cubic Mo [Im-3m], fluorine atoms randomly occupying molybdenum lattice sites, N_defects/N_sites = 12.0/100 by GGA-PBEsol (remark: the lattice partly rebuilt itself on relaxing) → closest F···F contact 2.18 Å, closest F···Mo contact 2.04 Å, closest Mo···Mo contact 2.46 Å